Simulation summary

Q: What does HSE06+D3 give for InGaSeS [P63mc]?
A: The formation energy is -0.64 eV/atom.

Task: estimate the r2SCAN meta-GGA result for MgB [P63/mmc] (spin polarisation off).
Answer: density 2.22 g/cm³, cohesive energy 3.72 eV/atom and states at Fermi level 0.233 per eV per atom